Calculated properties

| Compound | Symmetry | Functional | Result |
|---|---|---|---|
| Tb2Co(SO4)2(TeO3)2 | P-1 | r2SCAN+U | electron effective mass along a 20 m₀ |
| K2CeHgS4 | P2/m | r2SCAN+rVV10 | electron effective mass along [010] 14 m₀ |
| CaSn(CO3)2 | R-3 | r2SCAN | in-plane (ab) electron effective mass 0.96 m₀; electron effective mass along c 6.3 m₀ |
| CsAg2Br2F | P21/m | r2SCAN+rVV10 | m_e* at 19° from the ab-plane normal 0.32 m₀; m_e* at 19° from a 0.34 m₀; electron effective mass along [010] 0.39 m₀ |
| RbAlBP2O8(OH) | P21/c | r2SCAN | electron effective mass along a direction 10° from [10−1] 0.57 m₀; electron effective mass along [010] 0.62 m₀; electron effective mass along a direction 11° from [101] 0.63 m₀ |
| TiSn3O8 | Immm | r2SCAN | electron effective mass along a 0.81 m₀; electron effective mass along [010] 2.0 m₀; electron effective mass along c 2.3 m₀ |
| LiTlHgTe2 | C2/m | r2SCAN+rVV10 | electron effective mass along [010] 0.12 m₀; electron effective mass along c 0.34 m₀; effective mass of electrons normal to the (100) plane 1.5 m₀ |
| Cs2RuBr6 | I4/mmm | r2SCAN+rVV10 | in-plane (ab) electron effective mass 19 m₀; electron effective mass along c 15 m₀ |
| Ag2HgSeCl2 | Cmc21 | r2SCAN+rVV10 | electron effective mass along c 0.27 m₀; electron effective mass along [010] 0.34 m₀; electron effective mass along a 0.43 m₀ |
| RbTlPuCl6 | P-31c | r2SCAN+rVV10 | electron effective mass along c 46 m₀ |
| Al2Mo3O12 | Pbcn | r2SCAN | electron effective mass along [010] 6.5 m₀; electron effective mass along c 11 m₀; electron effective mass along a 19 m₀ |
| K3SbSe4 | R3c | r2SCAN+rVV10 | in-plane (ab) electron effective mass 0.78 m₀; electron effective mass along c 0.75 m₀ |